Calculated properties

| compound | case | method | average length of the bonds undergoing the stretching vibration [angstrom] |
|---|---|---|---|
| SiO2(101) (α-cristobalite, 4.9 single silanols/nm²) | band of the symmetric Mo-Cl stretch of Cl bonded to Mo (one mode per cell) at the reacting site before the step O-MoCl4* + AlEt3 → O-MoEtCl3* + AlEt2Cl (earlier: MoCl5 binds at O-H and loses Cl as HCl), lateral cell size 1.6 nm² | rev-vdW-DF2 | 2.262 |